Simulation summary

tetragonal C1 N2 Nb1 Zr2 (#107); PET-OMat-S (machine-learned potential); atomic volume 12 Å³/atom